crystal  system  theory  remark  result
bare Mo(110) surface  band of the antisymmetric C-H stretch of CH2 bonded to C and Zn (mixed with the antisymmetric C-H stretch of CH3 bonded to C; one mode per cell) at the reacting site after the step ZnEt2 → ZnEt* + Et*, in-plane cell area of 1.1 nm²  r2SCAN+rVV10  such values missed their lab check in r2SCAN+rVV10; the product may have lower forms  harmonic vibrational wavenumber ν̃ 3044 cm^-1; band position with Morse anharmonic correction 2911 cm^-1; harmonic wavenumber with deuterium substituted for hydrogen 2252 cm^-1
amorphous mixed oxide of indium, gallium and zinc in the atomic proportions 1:2:1  O atom (bonded to 1 In, 1 Ga and 2 Zn; 3.35 Å from the defect) at interstitial H (charge +1; as a hydroxyl; nearest metals Ga at 2.5 Å, In at 2.7 Å, In at 3.0 Å, Zn at 3.0 Å and Ga at 3.1 Å)  HSE06 on r2SCAN geometries  such values missed their lab check; a learned potential made the glass  C_Q(¹⁷O) -0.96 MHz
alpha-aluminum(III) oxide  Ca–N defect pair (Ca_Al–N_O), charge +1, spin 1/2, about C1 symmetry, nucleus: O with 4 Al at 1.82 to 2.02 Å, 2.71 Å from the atom with the most spin  DD-PBE0 on HSE06 geometries  this charge is never the stable one  ¹⁷O hyperfine coupling (Axx + Ayy + Azz)/3 -5.13 MHz; anisotropic ¹⁷O hyperfine coupling constant b (A∥ = a + 2b) -3.81 MHz; ¹⁷O quadrupole coupling constant 2.75 MHz; net spin within the atom's Voronoi cell 0.021 electrons
single Ar atom inserted into amorphous Ru50Ta50  strongest binding site per cell, averaged across cells  r²SCAN  a most stable site has a host atom moved to another place, and a lower one may have been missed; a learned potential made the glass  distance from Ar to the nearest host atom 2.49 Å; CN of Ar 6